formula; space group; functional; result
Ag5Zn2Ga5; C2/m, monoclinic; r²SCAN; "mean Bader basin volume (Ag) 18.5 Å³; mean Bader basin volume (Zn) 15.6 Å³; mean Bader basin volume (Ga) 17.2 Å³"
LaY3Au2; Pmc2_1, orthorhombic; r²SCAN; "mean Bader basin volume (La) 26.3 Å³; mean Bader basin volume (Y) 18.7 Å³; mean Bader basin volume (Au) 41.0 Å³"